Computed values

crystal & space group & functional & result \\
\hline
tetragonal Sr5Mn5O13 & P4/m, #83 & HSE & theoretical electronic band gap 1.99 eV \\
orthorhombic BiGaO4 & Cmmm, #65 & HSE & formation energy per atom -1.17 eV/atom \\